Calculated properties

Q: What does r2SCAN meta-GGA give for an O atom (bonded to 4 Zn; 3.84 Å from the defect) at interstitial H (charge +1; as a hydroxyl; nearest metals Zn at 2.5 Å, Zn at 2.7 Å, In at 2.7 Å, Zn at 2.7 Å and Ga at 2.8 Å) in a-InGaZnO (In:Ga:Zn = 1:3:6) (remark: such values missed their lab check; a learned potential made the glass; includes a lasting rearrangement of the glass)?
A: The quadrupole coupling C_Q of ¹⁷O is 1.85 MHz and the field-gradient asymmetry η is 0.87.

Task: estimate the HISS result for the O2 interstitial in amorphous In-Zn oxide with a cation ratio of In:Zn = 1:2 (at a site beside a void where it rests at charge 0 as a triplet O2 molecule, with O bonded to no metal, and O bonded to Zn at 2.34 Å, Zn at 2.44 Å) (remark: a learned potential made the glass; not checked against measurements, and a related check on crystals missed; one site in one model).
Answer: transition level below conduction band (-1/-2) 0.62 eV